Computed values

B3 aluminum arsenide(110) surface, 8.1 Å thick film; PBEsol; electron affinity (EA): 4.26 eV [measured: AlAs (zincblende, F-43m): electron affinity = 3.5 eV (298 K)]
brookite (titania), (010) surface plane, 4.6 Å thick film; PBEsol; electron affinity (EA): 4.68 eV [measured: TiO2 (phase not stated): electron affinity = 3.9 eV]
MgZnO₂(112̄0) surface [#156], 8.2 Å thick film; LDA; electron affinity (EA): 4.14 eV
TlAlSSe(112̄0) surface [#160], 3.7 Å thick film; PBEsol; electron affinity (EA): 4.12 eV
Ga₄P₂AsSb(112̄0) surface [#160], 10.2 Å thick film; HSEsol; electron affinity (EA): 4.09 eV
HfZrTiS₆ [#146], two-dimensional (2D) nanosheet, 2 ML; LDA; electron affinity (EA): 5.69 eV
Bi₃SbSeTe₅ [#6], two-dimensional (2D) nanosheet, 2 ML; PBE+D3(BJ) (remark: doubtful); electron affinity (EA): 4.35 eV
zinc blende gallium(III) nitride(110) surface, 11.1 Å thick film; HSE06@PBE; electron affinity (EA): 3.84 eV [measured: GaN (P63mc): electron affinity = 4.1 eV]
Ga2TeSe [P63mc], sheet, 3 layers; SCAN (remark: doubtful); electron affinity (EA): 4.77 eV
MoSTe [#160], two-dimensional (2D) nanosheet, 1-layer slab; r²SCAN (remark: doubtful); electron affinity (EA): 3.28 eV
InS (indium monosulfide) [#160], two-dimensional (2D) nanosheet, 4 ML; revPBE+D3(BJ) (remark: doubtful); electron affinity (EA): 4.68 eV
GaAlP2 [P3m1], (11-20) surface, 3.8 Å film; LDA; electron affinity (EA): 4.02 eV